Computed values

According to r2SCAN+rVV10 shifted to the HSE06 gap, C15H16BrNO4 [P21] has a refractive index at 589 nm for light polarized along b of 1.68, a refractive index along the a axis at 589 nm of 1.72 and a n(589 nm, E ⊥ ab) of 1.78. According to r2SCAN+U+rVV10 shifted to the HSE06 gap, Fe2NaRbCl8 [C2/m] has a refractive index along the a axis at 589 nm of 1.74, a refractive index at 589 nm for light polarized along b of 1.75 and a n(589 nm, E ⊥ ab) of 1.79. At the r2SCAN+rVV10 shifted to the HSE06 gap level, HfPm2Rb2Se6 [C2/m] shows a n(589 nm, E ⊥ ab) of 2.35, a refractive index along the a axis at 589 nm of 2.65 and a refractive index at 589 nm for light polarized along b of 2.66. According to r2SCAN shifted to the HSE06 gap, AgNaSe [Pnma] has a refractive index along the a axis at 589 nm of 2.68, a refractive index at 589 nm for light polarized along b of 2.63 and a refractive index at 589 nm for light polarized along c of 2.96. According to r2SCAN+rVV10 shifted to the HSE06 gap, C8H12CuN6O8 [P21/c] has a refractive index approximately perpendicular to (001) at a wavelength of 589 nm of 1.60, a principal refractive index at 589 nm (8° from a) of 1.69 and a refractive index at 589 nm for light polarized along b of 1.80. At the r2SCAN shifted to the HSE06 gap level, ScAlCO [R-3m] shows an ordinary refractive index at 589 nm of 2.92 and a refractive index at 589 nm for light polarized along c of 2.76. At the r2SCAN+U shifted to the HSE06 gap level, V4O3F9 [P1] shows a principal refractive index at 589 nm (46° from a) of 1.71, a 589 nm refractive index for polarization 33° off the c-axis of 2.00 and a principal refractive index at 589 nm (44° from a) of 2.45. At the r2SCAN shifted to the HSE06 gap level, CoMgKH6 [P312] shows an ordinary refractive index at 589 nm of 1.78 and a refractive index at 589 nm for light polarized along c of 1.72. According to r2SCAN+rVV10 shifted to the HSE06 gap, GeSbP [Pm] has a 589 nm refractive index for polarization 30° off the c-axis of 4.46, a principal refractive index at 589 nm (41° from a) of 4.32 and a refractive index at 589 nm for light polarized along b of 4.50. At the r2SCAN+rVV10 shifted to the HSE06 gap level, Na2Se2 [P-62m] shows an ordinary refractive index at 589 nm of 1.90 and a refractive index at 589 nm for light polarized along c of 2.97. At the r2SCAN shifted to the HSE06 gap level, NpBiO4 [P4/mmm] shows an ordinary refractive index at 589 nm of 2.45 and a refractive index at 589 nm for light polarized along c of 2.68. According to r2SCAN+rVV10 shifted to the HSE06 gap, C9H13ClN2O5 [P-1] has a 589 nm refractive index for polarization 48° off the c-axis of 1.55, a principal refractive index at 589 nm (39° from a) of 1.77 and a refractive index at 589 nm in a direction 23° from the b axis of 1.80. According to r2SCAN shifted to the HSE06 gap+SOC, Ti2NpLiO8 [C2/m] has a principal refractive index at 589 nm (41° from a) of 2.37, a refractive index at 589 nm for light polarized along b of 2.46 and a 589 nm refractive index for polarization 39° off the c-axis of 2.54. At the r2SCAN shifted to the HSE06 gap level, AcBrF2 [Cmcm] shows a refractive index along the a axis at 589 nm of 1.76, a refractive index at 589 nm for light polarized along b of 1.85 and a refractive index at 589 nm for light polarized along c of 1.72. At the r2SCAN shifted to the HSE06 gap+SOC level, LiSb3O4I2 [Amm2] shows a refractive index along the a axis at 589 nm of 2.92, a refractive index at 589 nm for light polarized along b of 2.94 and a refractive index at 589 nm for light polarized along c of 2.70. At the r2SCAN shifted to the HSE06 gap level, LiSGaF (LiSrGaF6) [P-31c] shows an ordinary refractive index at 589 nm of 1.42 and a refractive index at 589 nm for light polarized along c of 1.43. According to r2SCAN shifted to the HSE06 gap+SOC, BiCaKBr6 [P-31c] has an ordinary refractive index at 589 nm of 2.07 and a refractive index at 589 nm for light polarized along c of 2.04. According to r2SCAN+rVV10 shifted to the HSE06 gap, C6H8Br2HgN2 [P-1] has a principal refractive index at 589 nm (33° from a) of 1.76, a 589 nm refractive index for polarization 26° off the c-axis of 1.88 and a refractive index at 589 nm in a direction 53° from the b axis of 2.11. At the r2SCAN shifted to the HSE06 gap level, Na2NiRh2S6 [C2/m] shows a refractive index approximately perpendicular to (001) at a wavelength of 589 nm of 2.21, a refractive index at 589 nm for light polarized along b of 3.76 and a principal refractive index at 589 nm (4° from a) of 4.52. According to r2SCAN+rVV10 shifted to the HSE06 gap, C18H19N [C2] has a principal refractive index at 589 nm (3° from a) of 1.62, a refractive index at 589 nm for light polarized along b of 1.83 and a refractive index approximately perpendicular to (001) at a wavelength of 589 nm of 2.02. According to r2SCAN shifted to the HSE06 gap, CrMnSr2N4 [Pmmn] has a refractive index along the a axis at 589 nm of 3.58, a refractive index at 589 nm for light polarized along b of 4.02 and a refractive index at 589 nm for light polarized along c of 3.16. At the r2SCAN+U shifted to the HSE06 gap level, BaMnS2O8 [R-3] shows an ordinary refractive index at 589 nm of 1.69 and a refractive index at 589 nm for light polarized along c of 1.68. According to r2SCAN shifted to the HSE06 gap, ordered Mg0.5Hg0.5S [P3m1] has an ordinary refractive index at 589 nm of 2.72 and a refractive index at 589 nm for light polarized along c of 3.28. According to r2SCAN+rVV10 shifted to the HSE06 gap, Ag3CsSe2 [P-3m1] has an ordinary refractive index at 589 nm of 2.50 and a refractive index at 589 nm for light polarized along c of 2.39.